Calculated properties

Task: estimate the DFT (r2SCAN) result for CoFe<sub>2</sub>Ga(111) (space group F-43m) (terminated by a half layer of Fe, with Ga beneath).
Answer: work function 4.2 eV

Task: estimate the DFT (r2SCAN) result for the (20-1) face of wilkmanite (Ni<sub>3</sub>Se<sub>4</sub>) (space group C2/m) (Ni-terminated, with Se beneath).
Answer: work function 5.3 eV

Q: What does DFT (r2SCAN) give for NiAs-type NiTe(10-11) (space group P6<sub>3</sub>/mmc) (terminated by a half layer of Ni, with Te beneath)?
A: The work function is 4.7 eV.

Q: What does DFT (r2SCAN) give for B<sub>4</sub>CeOs<sub>4</sub>(110) (space group P4<sub>2</sub>/n) (B-terminated, with Os beneath)?
A: The work function is 5.2 eV.